| Crystal | Symmetry | System | Method | Result |
|---|---|---|---|---|
| D03 Fe<sub>3</sub>Ga | - | Ni-for-Fe substitution (NiFe) (next to 8 Fe), 1/24 substitution | DFT (PBEsol) | D(E) averaged from about 0.4 eV below to about 0.4 eV above E<sub>F</sub> 1.041 states/eV per atom; degree of spin polarisation around E<sub>F</sub> -29.71 %; net spin magnetic moment per cell 45.35 μ_B; largest atomic spin magnetic moment 2.410 μ_B |
| L12 Ni<sub>3</sub>Ge | - | Nb-for-Ni substitution (NbNi), 1/24 substitution | r2SCAN+rVV10 | D(E) averaged from about 0.4 eV below to about 0.4 eV above E<sub>F</sub> 0.655 states/eV per atom |
| InBi | P4/nmm | Si substituting for Bi, 25% Si | AM05 | D(E) averaged from about 0.4 eV below to about 0.4 eV above E<sub>F</sub> 0.471 states/eV per atom |
| La<sub>2</sub>ScPt<sub>3</sub>Si<sub>4</sub> | P-4m2 | neutral native Pt interstitial (Pt<sub>i</sub>), cell size N<sub>atoms</sub> = 30 | DFT (PBEsol) | D(E) averaged from about 0.4 eV below to about 0.4 eV above E<sub>F</sub> 0.434 states/eV per atom |
| Sr<sub>5</sub>Ge<sub>2</sub>Si | I4/mcm | - | hybrid DFT (HSE06) | D(E) averaged from about 0.4 eV below to about 0.4 eV above E<sub>F</sub> 0.340 states/eV per atom |
| Sc<sub>2</sub>PBi | P6<sub>3</sub>/mmc | - | vdW-DF2 | D(E) averaged from about 0.4 eV below to about 0.4 eV above E<sub>F</sub> 0.491 states/eV per atom |
| Bi<sub>3</sub>As<sub>2</sub>Se<sub>2</sub> | P-1 | - | DFT (PBEsol) | D(E) averaged from about 0.4 eV below to about 0.4 eV above E<sub>F</sub> 0.315 states/eV per atom |
| MgSc<sub>4</sub>C<sub>2</sub>S | P-6m2 | neutral Sc vacancy (VSc) (6-fold site), cell size N<sub>atoms</sub> = 32 | DFT (r2SCAN) | D(E) averaged from about 0.4 eV below to about 0.4 eV above E<sub>F</sub> 0.332 states/eV per atom |